First-principles data

ZrRhAl intermetallic (P-62m); DFT-r2SCAN; states at the Fermi level: 0.56 per eV per atom
lanthanum yttrium boride (LaY3B24) (Cmmm); DFT-r2SCAN; states at the Fermi level: 0.10 per eV per atom
Ba3MgAu3 intermetallic (C2/m); DFT-r2SCAN; states at the Fermi level: 0.66 per eV per atom
PdCuAg intermetallic (C2/m); DFT-r2SCAN; states at the Fermi level: 0.29 per eV per atom